Simulation summary

GGA-PBEsol run on Zn₂SnSiO₆ (R3) finished: single-crystal elastic constant C13 = 134.3 GPa, single-crystal elastic constant C33 = 304.2 GPa, single-crystal elastic constant C44 = 94.96 GPa, polycrystalline Poisson's ratio ν (Hill average) = 0.297, polycrystalline longitudinal sound velocity = 7.476 km/s, polycrystalline transverse sound velocity = 4.019 km/s